{"formula": "fluorinated beta-Ga2O3(010), 11.6 F/nm²", "case": "ligand transfer F* + AlCl(CH3)2 → CH3* + AlFCl(CH3), which hands CH3 to a top Ga atom (originally bonded to 3 F and 2 O; already with 1 CH3 in place of as many F), surface area of 1.37 nm² per cell", "xc": "rev-vdW-DF2//r²SCAN+rVV10", "remark": "r2SCAN+rVV10 missed its lab check on barriers; a higher saddle may lie on the way; a lower path may exist; the barrier may be largely the molecule's release from another site; the surface is metastable, as it has a lower form", "intrinsic activation energy (relative to the adsorbed reactant) [eV]": 1.72, "apparent activation barrier relative to the separated reactants [eV]": 0.02, "E_a,rev (from the adsorbed products) [eV]": 0.59}
{"formula": "substitutional silicon impurity on a host site 2.2 Å below the stepped (211) face of rhodium", "xc": "r²SCAN+rVV10 on rescaled rev-vdW-DF2 geometries", "remark": "the same calculation in rev-vdW-DF2 missed its lab check on pure metals; the slab may have a lower magnetic state", "E_sub (Si replacing Rh, solid Si and Rh as references) [eV]": -1.74, "energy of segregation from the corresponding site 4.5 Å deep to this site (negative if favorable) [eV]": -0.53}
{"formula": "ClF3 on the fluorinated (001) surface of monoclinic HfO2 carrying 7.6 bridging F atoms per nm²", "case": "molecular adsorption, coverage 0.95 nm⁻²", "xc": "r²SCAN+rVV10", "remark": "one of several forms of this termination; the surface is metastable, as it has a lower form; at best metastable, as a reacted form is lower in r2SCAN+rVV10", "net Bader charge of the adsorbate [e]": 0.03, "adsorption-induced vacuum level shift [eV]": -0.54}
{"formula": "solid-phase Sn(C14H22N2)", "case": "molecular crystal, space group Cmcm, 2 formula units per primitive cell", "xc": "rev-vdW-DF2", "remark": "this method missed its lab check on differences between like compounds; probably too high, as the crystal has no thermal expansion or disorder", "molar entropy of sublimation at T = 298 K and p = 1 bar [J/(mol K)]": 202}